Relaxed structures from a DFT study of N2O adsorbed on Ir(111) precovered with 2.5 Me-amd per nm²

They can include metastable forms and reference structures, such as a clean host or a free molecule. Learned potentials proposed many of the starting structures, and made any amorphous part.

A slab (C16H36Ir150N10O), relaxed in rev-vdW-DF2 with the first 100 atoms held:
213
Lattice="13.643 0 0 -6.8215 11.8152 0 0 0 30" pbc="T T F"
Ir 1.364 0.788 6
Ir 4.093 0.788 6
Ir 6.821 0.788 6
Ir 9.55 0.788 6
Ir 12.279 0.788 6
Ir 0 3.151 6
Ir 2.729 3.151 6
Ir 5.457 3.151 6
Ir 8.186 3.151 6
Ir 10.914 3.151 6
Ir -1.364 5.514 6
Ir 1.364 5.514 6
Ir 4.093 5.514 6
Ir 6.822 5.514 6
Ir 9.55 5.514 6
Ir -2.729 7.877 6
Ir 0 7.877 6
Ir 2.729 7.877 6
Ir 5.457 7.877 6
Ir 8.186 7.877 6
Ir -4.093 10.24 6
Ir -1.364 10.24 6
Ir 1.364 10.24 6
Ir 4.093 10.24 6
Ir 6.822 10.24 6
Ir 0 0 8.228
Ir 2.729 0 8.228
Ir 5.457 0 8.228
Ir 8.186 0 8.228
Ir 10.914 0 8.228
Ir -1.364 2.363 8.228
Ir 1.364 2.363 8.228
Ir 4.093 2.363 8.228
Ir 6.822 2.363 8.228
Ir 9.55 2.363 8.228
Ir -2.729 4.726 8.228
Ir 0 4.726 8.228
Ir 2.729 4.726 8.228
Ir 5.457 4.726 8.228
Ir 8.186 4.726 8.228
Ir -4.093 7.089 8.228
Ir -1.364 7.089 8.228
Ir 1.364 7.089 8.228
Ir 4.093 7.089 8.228
Ir 6.821 7.089 8.228
Ir -5.457 9.452 8.228
Ir -2.729 9.452 8.228
Ir 0 9.452 8.228
Ir 2.729 9.452 8.228
Ir 5.457 9.452 8.228
Ir 0 1.575 10.456
Ir 2.729 1.575 10.456
Ir 5.457 1.575 10.456
Ir 8.186 1.575 10.456
Ir 10.914 1.575 10.456
Ir -1.364 3.938 10.456
Ir 1.364 3.938 10.456
Ir 4.093 3.938 10.456
Ir 6.822 3.938 10.456
Ir 9.55 3.938 10.456
Ir -2.729 6.301 10.456
Ir 0 6.301 10.456
Ir 2.729 6.301 10.456
Ir 5.457 6.301 10.456
Ir 8.186 6.301 10.456
Ir -4.093 8.665 10.456
Ir -1.364 8.665 10.456
Ir 1.364 8.665 10.456
Ir 4.093 8.665 10.456
Ir 6.821 8.665 10.456
Ir -5.457 11.027 10.456
Ir -2.729 11.027 10.456
Ir 0 11.027 10.456
Ir 2.729 11.027 10.456
Ir 5.457 11.027 10.456
Ir 1.364 0.788 12.684
Ir 4.093 0.788 12.684
Ir 6.821 0.788 12.684
Ir 9.55 0.788 12.684
Ir 12.279 0.788 12.684
Ir 0 3.151 12.684
Ir 2.729 3.151 12.684
Ir 5.457 3.151 12.684
Ir 8.186 3.151 12.684
Ir 10.914 3.151 12.684
Ir -1.364 5.514 12.684
Ir 1.364 5.514 12.684
Ir 4.093 5.514 12.684
Ir 6.822 5.514 12.684
Ir 9.55 5.514 12.684
Ir -2.729 7.877 12.684
Ir 0 7.877 12.684
Ir 2.729 7.877 12.684
Ir 5.457 7.877 12.684
Ir 8.186 7.877 12.684
Ir -4.093 10.24 12.684
Ir -1.364 10.24 12.684
Ir 1.364 10.24 12.684
Ir 4.093 10.24 12.684
Ir 6.822 10.24 12.684
Ir 0.002 -0.001 14.881
Ir 5.46 0.001 14.907
Ir 4.11 2.348 14.916
Ir 6.811 2.35 14.916
Ir 12.266 2.35 14.916
Ir 1.366 2.367 14.883
Ir 9.564 2.353 14.915
Ir -2.726 4.725 14.888
Ir 0.004 4.745 14.916
Ir 2.724 4.745 14.916
Ir 5.456 4.721 14.884
Ir 8.184 4.742 14.913
Ir -1.348 7.083 14.917
Ir 1.367 7.089 14.908
Ir 4.077 7.083 14.916
Ir 6.821 7.09 14.91
Ir 9.536 7.081 14.913
Ir 5.472 9.44 14.918
Ir 8.175 9.439 14.916
Ir -2.727 9.466 14.915
Ir 0.002 9.451 14.881
Ir 2.738 9.47 14.914
Ir -4.07 11.802 14.912
Ir 1.383 11.809 14.915
Ir 4.092 11.814 14.908
Ir 0.015 1.565 17.073
Ir 2.69 1.591 17.06
Ir 8.168 1.597 17.059
Ir -1.368 3.943 17.062
Ir 1.354 3.892 17.066
Ir 4.09 3.937 17.064
Ir 6.812 3.947 17.062
Ir 9.552 3.941 17.06
Ir -2.73 6.297 17.06
Ir 5.437 6.276 17.052
Ir -4.061 8.665 17.053
Ir -1.351 8.671 17.067
Ir 1.36 8.69 17.052
Ir 4.096 8.665 17.066
Ir -5.466 11.044 17.059
Ir 0.016 11.007 17.054
Ir 5.487 11.024 17.051
Ir 5.443 1.579 17.198
Ir 10.904 1.58 17.2
Ir 0 6.299 17.201
Ir 2.723 6.293 17.195
Ir 8.189 6.308 17.208
Ir 6.828 8.666 17.194
Ir -2.731 11.031 17.195
Ir 2.725 11.039 17.197
N 5.398 1.371 19.248
N 2.55 6.316 19.247
N -2.619 11.174 19.243
N 10.849 1.39 19.252
N 0.208 6.305 19.254
N 8.068 6.47 19.262
N 6.939 8.524 19.25
N 2.817 11.2 19.253
H 11.617 3.324 19.431
H 9.328 4.811 19.429
H -1.842 5.949 19.431
H 4.594 5.908 19.417
H -4.062 9.677 19.447
H 1.388 9.684 19.433
H 6.332 10.52 19.417
H 6.046 3.34 19.474
C 4.918 0.293 19.879
C 10.329 0.337 19.892
C 1.382 6.401 19.891
C 7.433 7.462 19.898
C 6.066 2.398 20.043
C 3.778 6.308 20.039
C 6.378 9.617 20.044
C -3.244 10.118 20.037
C 11.506 2.423 20.051
C 8.669 5.412 20.073
C -1.01 6.296 20.061
C 2.156 10.171 20.053
H 7.13 2.146 20.22
H 4.073 7.332 20.343
H -2.53 9.303 20.264
H -1.122 2.113 20.361
H -1.274 7.312 20.414
H 2.866 9.384 20.374
H 5.345 9.391 20.372
H 7.909 4.727 20.491
N 1.525 1.097 20.705
N 1.993 2.132 20.7
O 2.48 3.218 20.681
H 10.914 2.691 20.943
H -0.925 5.618 20.927
H 3.689 5.668 20.932
H 9.278 5.824 20.898
H 7 9.854 20.923
H 1.656 10.595 20.941
H 5.557 2.572 21.006
H -3.674 10.51 20.973
C 5.224 0.106 21.351
C 10.549 0.215 21.386
C 1.382 6.629 21.388
C 7.259 7.372 21.401
H 6.201 0.538 21.597
H -1.567 10.856 21.606
H 11.537 0.605 21.661
H 7.174 6.327 21.721
H 0.508 7.214 21.694
H 2.277 7.177 21.701
H 6.355 7.897 21.725
H 3.679 10.986 21.71
H 1.362 5.674 21.94
H 8.117 7.816 21.935
H 4.472 0.586 22
H 9.795 0.782 21.957

A slab (C16H36Ir150N10O), relaxed in rev-vdW-DF2 with the first 100 atoms held:
213
Lattice="13.643 0 0 -6.8215 11.8152 0 0 0 30" pbc="T T F"
Ir 1.364 0.788 6
Ir 4.093 0.788 6
Ir 6.821 0.788 6
Ir 9.55 0.788 6
Ir 12.279 0.788 6
Ir 0 3.151 6
Ir 2.729 3.151 6
Ir 5.457 3.151 6
Ir 8.186 3.151 6
Ir 10.914 3.151 6
Ir -1.364 5.514 6
Ir 1.364 5.514 6
Ir 4.093 5.514 6
Ir 6.822 5.514 6
Ir 9.55 5.514 6
Ir -2.729 7.877 6
Ir 0 7.877 6
Ir 2.729 7.877 6
Ir 5.457 7.877 6
Ir 8.186 7.877 6
Ir -4.093 10.24 6
Ir -1.364 10.24 6
Ir 1.364 10.24 6
Ir 4.093 10.24 6
Ir 6.822 10.24 6
Ir 0 0 8.228
Ir 2.729 0 8.228
Ir 5.457 0 8.228
Ir 8.186 0 8.228
Ir 10.914 0 8.228
Ir -1.364 2.363 8.228
Ir 1.364 2.363 8.228
Ir 4.093 2.363 8.228
Ir 6.822 2.363 8.228
Ir 9.55 2.363 8.228
Ir -2.729 4.726 8.228
Ir 0 4.726 8.228
Ir 2.729 4.726 8.228
Ir 5.457 4.726 8.228
Ir 8.186 4.726 8.228
Ir -4.093 7.089 8.228
Ir -1.364 7.089 8.228
Ir 1.364 7.089 8.228
Ir 4.093 7.089 8.228
Ir 6.821 7.089 8.228
Ir -5.457 9.452 8.228
Ir -2.729 9.452 8.228
Ir 0 9.452 8.228
Ir 2.729 9.452 8.228
Ir 5.457 9.452 8.228
Ir 0 1.575 10.456
Ir 2.729 1.575 10.456
Ir 5.457 1.575 10.456
Ir 8.186 1.575 10.456
Ir 10.914 1.575 10.456
Ir -1.364 3.938 10.456
Ir 1.364 3.938 10.456
Ir 4.093 3.938 10.456
Ir 6.822 3.938 10.456
Ir 9.55 3.938 10.456
Ir -2.729 6.301 10.456
Ir 0 6.301 10.456
Ir 2.729 6.301 10.456
Ir 5.457 6.301 10.456
Ir 8.186 6.301 10.456
Ir -4.093 8.665 10.456
Ir -1.364 8.665 10.456
Ir 1.364 8.665 10.456
Ir 4.093 8.665 10.456
Ir 6.821 8.665 10.456
Ir -5.457 11.027 10.456
Ir -2.729 11.027 10.456
Ir 0 11.027 10.456
Ir 2.729 11.027 10.456
Ir 5.457 11.027 10.456
Ir 1.364 0.788 12.684
Ir 4.093 0.788 12.684
Ir 6.821 0.788 12.684
Ir 9.55 0.788 12.684
Ir 12.279 0.788 12.684
Ir 0 3.151 12.684
Ir 2.729 3.151 12.684
Ir 5.457 3.151 12.684
Ir 8.186 3.151 12.684
Ir 10.914 3.151 12.684
Ir -1.364 5.514 12.684
Ir 1.364 5.514 12.684
Ir 4.093 5.514 12.684
Ir 6.822 5.514 12.684
Ir 9.55 5.514 12.684
Ir -2.729 7.877 12.684
Ir 0 7.877 12.684
Ir 2.729 7.877 12.684
Ir 5.457 7.877 12.684
Ir 8.186 7.877 12.684
Ir -4.093 10.24 12.684
Ir -1.364 10.24 12.684
Ir 1.364 10.24 12.684
Ir 4.093 10.24 12.684
Ir 6.822 10.24 12.684
Ir 10.93 0.015 14.934
Ir 13.63 0.014 14.934
Ir 1.349 2.351 14.911
Ir 4.105 2.352 14.907
Ir 6.803 2.351 14.904
Ir 9.568 2.353 14.912
Ir 12.277 2.36 14.908
Ir -2.729 4.743 14.912
Ir 0.006 4.726 14.879
Ir 2.732 4.743 14.905
Ir 5.455 4.741 14.911
Ir 8.188 4.719 14.872
Ir -4.093 7.09 14.905
Ir -1.381 7.083 14.911
Ir 1.383 7.083 14.912
Ir 4.096 7.1 14.947
Ir 6.802 7.082 14.912
Ir -5.449 9.439 14.911
Ir -2.743 9.438 14.91
Ir 2.743 9.446 14.904
Ir -0.003 9.468 14.911
Ir 5.456 9.462 14.927
Ir -4.096 11.811 14.879
Ir -1.362 11.81 14.905
Ir 1.352 11.805 14.911
Ir 8.198 1.607 17.047
Ir 4.074 3.9 17.043
Ir -1.349 3.976 17.045
Ir 8.167 6.268 17.046
Ir 2.697 11.037 17.045
Ir 2.733 1.562 17.055
Ir 1.355 3.936 17.059
Ir 6.839 3.938 17.058
Ir 9.531 3.943 17.062
Ir -0.007 6.301 17.057
Ir 6.851 8.64 17.058
Ir -1.34 8.675 17.059
Ir 1.347 8.662 17.052
Ir 4.073 8.695 17.14
Ir -5.441 11.028 17.052
Ir -2.759 11.02 17.053
Ir -0.007 1.587 17.194
Ir 5.457 1.575 17.194
Ir 10.915 1.592 17.181
Ir -2.731 6.312 17.198
Ir 2.718 6.273 17.195
Ir 5.449 6.273 17.187
Ir -4.09 8.667 17.197
Ir 0.003 11.036 17.194
Ir 5.463 10.983 17.179
N 5.575 1.418 19.244
N 11.086 1.599 19.227
N -0.213 1.669 19.235
N 2.929 6.197 19.237
N 5.27 6.256 19.232
N -2.888 6.437 19.247
N -3.982 8.507 19.248
O 4.018 8.911 19.188
N 5.411 10.706 19.166
N -0.119 11.181 19.241
H 9.039 1.169 19.352
H 1.861 1.452 19.389
H 5.022 3.426 19.429
H -1.618 4.788 19.442
H 0.903 5.723 19.429
H 7.335 5.995 19.435
H -4.441 10.535 19.445
H 1.286 9.643 19.46
N 4.789 9.879 19.806
C 6.043 0.337 19.882
C 12.255 1.658 19.876
C 4.098 6.341 19.873
C -3.538 7.419 19.886
C 9.876 1.403 20.027
C 1.003 1.655 20.047
C 5.04 2.517 20.047
C -2.384 5.314 20.034
C 1.711 6.146 20.044
C 6.491 6.393 20.02
C -4.521 9.613 20.041
C 0.457 10.091 20.029
H 6.703 7.457 20.241
H -0.288 9.293 20.217
H 10.458 4.581 20.252
H 8.05 9.472 20.276
H 4.002 2.321 20.375
H 1.393 7.156 20.364
H 1.186 2.634 20.53
H 9.596 2.317 20.584
H 9.99 0.559 20.73
H 0.968 0.864 20.816
H 5.67 2.721 20.93
H 1.835 5.502 20.931
H -1.919 5.646 20.977
H 6.437 5.826 20.965
H -3.953 9.765 20.974
H 0.87 10.448 20.986
C 5.791 0.195 21.369
C 12.249 1.703 21.386
C 4.104 6.628 21.358
C -3.802 7.272 21.37
H 9.649 6.222 21.622
H 4.899 7.344 21.594
H -1.174 10.956 21.633
H 4.889 0.741 21.664
H 3.16 7.078 21.673
H 8.965 7.853 21.673
H 12.32 0.68 21.793
H 11.33 2.156 21.77
H -0.548 2.282 21.772
H 6.632 0.581 21.969
H 4.271 5.714 21.954
H -2.944 7.608 21.977

A slab (C16H36Ir150N10O), relaxed in rev-vdW-DF2 with the first 100 atoms held:
213
Lattice="13.643 0 0 -6.8215 11.8152 0 0 0 30" pbc="T T F"
Ir 1.364 0.788 6
Ir 4.093 0.788 6
Ir 6.821 0.788 6
Ir 9.55 0.788 6
Ir 12.279 0.788 6
Ir 0 3.151 6
Ir 2.729 3.151 6
Ir 5.457 3.151 6
Ir 8.186 3.151 6
Ir 10.914 3.151 6
Ir -1.364 5.514 6
Ir 1.364 5.514 6
Ir 4.093 5.514 6
Ir 6.822 5.514 6
Ir 9.55 5.514 6
Ir -2.729 7.877 6
Ir 0 7.877 6
Ir 2.729 7.877 6
Ir 5.457 7.877 6
Ir 8.186 7.877 6
Ir -4.093 10.24 6
Ir -1.364 10.24 6
Ir 1.364 10.24 6
Ir 4.093 10.24 6
Ir 6.822 10.24 6
Ir 0 0 8.228
Ir 2.729 0 8.228
Ir 5.457 0 8.228
Ir 8.186 0 8.228
Ir 10.914 0 8.228
Ir -1.364 2.363 8.228
Ir 1.364 2.363 8.228
Ir 4.093 2.363 8.228
Ir 6.822 2.363 8.228
Ir 9.55 2.363 8.228
Ir -2.729 4.726 8.228
Ir 0 4.726 8.228
Ir 2.729 4.726 8.228
Ir 5.457 4.726 8.228
Ir 8.186 4.726 8.228
Ir -4.093 7.089 8.228
Ir -1.364 7.089 8.228
Ir 1.364 7.089 8.228
Ir 4.093 7.089 8.228
Ir 6.821 7.089 8.228
Ir -5.457 9.452 8.228
Ir -2.729 9.452 8.228
Ir 0 9.452 8.228
Ir 2.729 9.452 8.228
Ir 5.457 9.452 8.228
Ir 0 1.575 10.456
Ir 2.729 1.575 10.456
Ir 5.457 1.575 10.456
Ir 8.186 1.575 10.456
Ir 10.914 1.575 10.456
Ir -1.364 3.938 10.456
Ir 1.364 3.938 10.456
Ir 4.093 3.938 10.456
Ir 6.822 3.938 10.456
Ir 9.55 3.938 10.456
Ir -2.729 6.301 10.456
Ir 0 6.301 10.456
Ir 2.729 6.301 10.456
Ir 5.457 6.301 10.456
Ir 8.186 6.301 10.456
Ir -4.093 8.665 10.456
Ir -1.364 8.665 10.456
Ir 1.364 8.665 10.456
Ir 4.093 8.665 10.456
Ir 6.821 8.665 10.456
Ir -5.457 11.027 10.456
Ir -2.729 11.027 10.456
Ir 0 11.027 10.456
Ir 2.729 11.027 10.456
Ir 5.457 11.027 10.456
Ir 1.364 0.788 12.684
Ir 4.093 0.788 12.684
Ir 6.821 0.788 12.684
Ir 9.55 0.788 12.684
Ir 12.279 0.788 12.684
Ir 0 3.151 12.684
Ir 2.729 3.151 12.684
Ir 5.457 3.151 12.684
Ir 8.186 3.151 12.684
Ir 10.914 3.151 12.684
Ir -1.364 5.514 12.684
Ir 1.364 5.514 12.684
Ir 4.093 5.514 12.684
Ir 6.822 5.514 12.684
Ir 9.55 5.514 12.684
Ir -2.729 7.877 12.684
Ir 0 7.877 12.684
Ir 2.729 7.877 12.684
Ir 5.457 7.877 12.684
Ir 8.186 7.877 12.684
Ir -4.093 10.24 12.684
Ir -1.364 10.24 12.684
Ir 1.364 10.24 12.684
Ir 4.093 10.24 12.684
Ir 6.822 10.24 12.684
Ir 5.46 -0.001 14.907
Ir 10.914 0 14.91
Ir 12.268 2.35 14.916
Ir 1.365 2.377 14.914
Ir 4.095 2.362 14.88
Ir 6.831 2.38 14.914
Ir 9.565 2.351 14.918
Ir -2.727 4.725 14.881
Ir 0.023 4.713 14.913
Ir 2.731 4.728 14.907
Ir 5.476 4.72 14.914
Ir 8.185 4.725 14.908
Ir -1.362 7.093 14.885
Ir 1.381 7.074 14.918
Ir 4.082 7.076 14.916
Ir 6.836 7.079 14.916
Ir 9.538 7.076 14.916
Ir 2.727 9.447 14.885
Ir -5.455 9.451 14.888
Ir -2.724 9.471 14.916
Ir -0.004 9.47 14.918
Ir 5.455 9.467 14.914
Ir -4.077 11.809 14.916
Ir 1.348 11.808 14.917
Ir 6.807 11.807 14.913
Ir 0.031 1.575 17.053
Ir 2.742 1.582 17.065
Ir 5.453 1.602 17.05
Ir 8.189 1.576 17.066
Ir 4.111 3.917 17.053
Ir 9.581 3.935 17.051
Ir -1.374 3.955 17.06
Ir -2.714 6.291 17.072
Ir -0.039 6.317 17.064
Ir 5.44 6.323 17.059
Ir -1.375 8.62 17.067
Ir -4.096 8.669 17.062
Ir 1.361 8.662 17.067
Ir 4.083 8.673 17.063
Ir 6.824 8.666 17.06
Ir -5.459 11.022 17.059
Ir 2.708 11.002 17.053
Ir 10.921 1.577 17.195
Ir 1.363 3.94 17.193
Ir 6.818 3.95 17.197
Ir 2.715 6.303 17.199
Ir 8.176 6.306 17.201
Ir -2.73 11.026 17.2
Ir -0.005 11.02 17.197
Ir 5.461 11.033 17.208
N 1.487 4.071 19.24
N 2.681 6.084 19.248
N -0.184 11.054 19.248
N 11.031 1.432 19.251
N 6.906 4.114 19.253
N 8.123 6.115 19.253
N -2.526 11.053 19.251
N 5.34 11.194 19.262
H 0.031 2.589 19.449
H 5.457 2.618 19.438
H 10.43 3.428 19.421
H 8.899 8.046 19.435
H 6.607 9.541 19.429
H 1.849 10.607 19.429
H -4.572 10.681 19.441
H 3.333 8.05 19.485
C 11.523 0.369 19.899
C 2.209 5 19.876
C 7.602 5.061 19.892
C -1.354 11.163 19.888
C 10.463 2.521 20.044
C 0.862 3.015 20.032
C 3.361 7.103 20.043
C 1.039 11.023 20.047
C 6.245 3.083 20.05
C 8.786 7.143 20.052
C 5.943 10.137 20.072
C -3.742 11.056 20.059
H 1.57 2.19 20.241
H 4.428 6.85 20.201
H 6.95 2.28 20.343
H 8.174 0.224 20.355
H 2.804 0.263 20.382
H 9.424 2.299 20.356
H -3.841 6.83 20.357
H 5.184 9.446 20.485
N -0.885 5.86 20.731
N -0.964 6.993 20.704
O -1.057 8.178 20.659
H 11.074 2.748 20.934
H 8.2 7.411 20.949
H -3.647 10.405 20.945
H 0.928 10.384 20.939
H 6.546 10.548 20.901
H 0.45 3.404 20.977
H 5.77 3.499 20.955
H 2.868 7.264 21.017
C 2.532 4.801 21.342
C 11.343 0.276 21.4
C 7.827 4.933 21.385
C -1.361 11.438 21.376
H 4.614 0.266 21.644
H 2.555 3.734 21.59
H 3.516 5.222 21.578
H 6.379 0.131 21.688
H 10.427 0.785 21.717
H 7.788 3.886 21.702
H 8.811 5.329 21.661
H 4.453 11.047 21.722
H 12.188 0.738 21.939
H 1.79 5.283 22
H 7.069 5.49 21.963
H -1.448 10.507 21.959

A slab (C16H36Ir150N10O), relaxed in rev-vdW-DF2 with the first 100 atoms held:
213
Lattice="13.643 0 0 -6.8215 11.8152 0 0 0 30" pbc="T T F"
Ir 1.364 0.788 6
Ir 4.093 0.788 6
Ir 6.821 0.788 6
Ir 9.55 0.788 6
Ir 12.279 0.788 6
Ir 0 3.151 6
Ir 2.729 3.151 6
Ir 5.457 3.151 6
Ir 8.186 3.151 6
Ir 10.914 3.151 6
Ir -1.364 5.514 6
Ir 1.364 5.514 6
Ir 4.093 5.514 6
Ir 6.822 5.514 6
Ir 9.55 5.514 6
Ir -2.729 7.877 6
Ir 0 7.877 6
Ir 2.729 7.877 6
Ir 5.457 7.877 6
Ir 8.186 7.877 6
Ir -4.093 10.24 6
Ir -1.364 10.24 6
Ir 1.364 10.24 6
Ir 4.093 10.24 6
Ir 6.822 10.24 6
Ir 0 0 8.228
Ir 2.729 0 8.228
Ir 5.457 0 8.228
Ir 8.186 0 8.228
Ir 10.914 0 8.228
Ir -1.364 2.363 8.228
Ir 1.364 2.363 8.228
Ir 4.093 2.363 8.228
Ir 6.822 2.363 8.228
Ir 9.55 2.363 8.228
Ir -2.729 4.726 8.228
Ir 0 4.726 8.228
Ir 2.729 4.726 8.228
Ir 5.457 4.726 8.228
Ir 8.186 4.726 8.228
Ir -4.093 7.089 8.228
Ir -1.364 7.089 8.228
Ir 1.364 7.089 8.228
Ir 4.093 7.089 8.228
Ir 6.821 7.089 8.228
Ir -5.457 9.452 8.228
Ir -2.729 9.452 8.228
Ir 0 9.452 8.228
Ir 2.729 9.452 8.228
Ir 5.457 9.452 8.228
Ir 0 1.575 10.456
Ir 2.729 1.575 10.456
Ir 5.457 1.575 10.456
Ir 8.186 1.575 10.456
Ir 10.914 1.575 10.456
Ir -1.364 3.938 10.456
Ir 1.364 3.938 10.456
Ir 4.093 3.938 10.456
Ir 6.822 3.938 10.456
Ir 9.55 3.938 10.456
Ir -2.729 6.301 10.456
Ir 0 6.301 10.456
Ir 2.729 6.301 10.456
Ir 5.457 6.301 10.456
Ir 8.186 6.301 10.456
Ir -4.093 8.665 10.456
Ir -1.364 8.665 10.456
Ir 1.364 8.665 10.456
Ir 4.093 8.665 10.456
Ir 6.821 8.665 10.456
Ir -5.457 11.027 10.456
Ir -2.729 11.027 10.456
Ir 0 11.027 10.456
Ir 2.729 11.027 10.456
Ir 5.457 11.027 10.456
Ir 1.364 0.788 12.684
Ir 4.093 0.788 12.684
Ir 6.821 0.788 12.684
Ir 9.55 0.788 12.684
Ir 12.279 0.788 12.684
Ir 0 3.151 12.684
Ir 2.729 3.151 12.684
Ir 5.457 3.151 12.684
Ir 8.186 3.151 12.684
Ir 10.914 3.151 12.684
Ir -1.364 5.514 12.684
Ir 1.364 5.514 12.684
Ir 4.093 5.514 12.684
Ir 6.822 5.514 12.684
Ir 9.55 5.514 12.684
Ir -2.729 7.877 12.684
Ir 0 7.877 12.684
Ir 2.729 7.877 12.684
Ir 5.457 7.877 12.684
Ir 8.186 7.877 12.684
Ir -4.093 10.24 12.684
Ir -1.364 10.24 12.684
Ir 1.364 10.24 12.684
Ir 4.093 10.24 12.684
Ir 6.822 10.24 12.684
Ir 0.002 0.003 14.886
Ir 2.737 0.018 14.917
Ir 10.911 0.015 14.914
Ir 1.385 2.356 14.918
Ir 4.092 2.362 14.906
Ir 6.824 2.362 14.88
Ir 9.553 2.36 14.907
Ir 12.261 2.356 14.918
Ir 0.002 4.721 14.886
Ir 2.747 4.714 14.918
Ir 5.447 4.715 14.914
Ir 8.198 4.718 14.915
Ir 10.895 4.712 14.912
Ir -4.093 7.106 14.919
Ir -1.362 7.086 14.88
Ir 1.363 7.108 14.918
Ir 4.096 7.089 14.887
Ir 6.825 7.105 14.911
Ir -2.746 9.445 14.917
Ir 2.714 9.445 14.915
Ir 5.473 9.446 14.915
Ir -5.454 9.453 14.91
Ir 0 9.453 14.909
Ir -1.351 11.802 14.914
Ir 1.355 11.8 14.91
Ir 5.482 1.57 17.049
Ir -0.004 1.577 17.067
Ir 8.158 1.567 17.051
Ir 6.823 3.923 17.066
Ir -1.333 3.967 17.067
Ir 1.335 3.967 17.066
Ir -2.71 6.302 17.062
Ir -0.015 6.294 17.077
Ir 2.733 6.306 17.061
Ir 5.454 6.305 17.063
Ir 8.167 6.273 17.051
Ir -1.385 8.639 17.051
Ir 4.091 8.661 17.06
Ir -2.729 11.027 17.066
Ir 2.758 11.035 17.061
Ir 5.467 11.033 17.059
Ir -5.465 11.056 17.054
Ir 2.72 1.586 17.199
Ir 10.922 1.585 17.2
Ir 4.086 3.94 17.203
Ir 9.552 3.942 17.189
Ir -4.1 8.658 17.197
Ir 1.368 8.672 17.204
Ir 6.821 8.662 17.205
Ir 0.004 11.026 17.192
N 2.844 1.726 19.25
N 10.736 1.716 19.247
N 9.621 3.773 19.236
N 0.117 10.884 19.247
N 4.045 3.736 19.25
N -4.275 8.659 19.253
N 7.024 8.665 19.26
N 1.235 8.826 19.256
H 1.396 0.232 19.444
H 6.315 1.058 19.41
H 4.762 5.686 19.447
H 9.115 5.788 19.444
H 2.454 7.134 19.425
H -2.227 8.266 19.415
H 4.963 8.355 19.425
H 12.087 0.146 19.486
C 3.547 2.669 19.887
C 10.048 2.678 19.873
C 8.198 8.741 19.899
C 0.601 9.817 19.893
C 6.377 0.159 20.042
C 11.255 0.606 20.04
C 9.054 4.859 20.031
C -3.049 8.635 20.048
C 2.186 0.698 20.053
C 4.675 4.776 20.058
C 1.798 7.744 20.062
C 5.805 8.647 20.069
H 3.667 11.634 20.188
H 7.984 4.684 20.255
H -3.933 11.71 20.347
H 5.7 4.493 20.365
H 1.009 7.073 20.45
H -2.767 9.649 20.394
H -1.471 11.742 20.385
H 5.567 9.645 20.482
N 0.958 4.212 20.636
N -0.15 4.45 20.705
O -1.311 4.707 20.751
H 7.007 0.402 20.916
H 5.873 7.919 20.897
H -3.131 7.961 20.918
H 2.398 8.129 20.906
H 11.637 0.941 21.019
H 1.714 1.124 20.955
H 4.076 5.015 20.954
H 9.611 5.011 20.97
C 9.708 2.503 21.339
C 3.812 2.524 21.37
C 8.2 8.934 21.401
C 0.418 9.725 21.394
H 9.564 1.442 21.576
H 4.813 2.899 21.616
H 8.78 3.03 21.585
H 3.761 1.476 21.681
H 0.336 8.681 21.716
H -4.547 9.471 21.729
H 7.326 9.511 21.722
H -0.491 10.245 21.712
H 8.175 7.967 21.933
H 1.269 10.174 21.934
H 10.503 2.894 21.996
H 3.082 3.094 21.967
